DFT results

Compound; Space group; Case; Theory; Density of states N(E) averaged over approximately EF ± 0.4 eV [states/eV per atom]
La8As5S3; R-3m; neutral As vacancy (site 2 of 3), 32-atom cell; r2SCAN; 0.440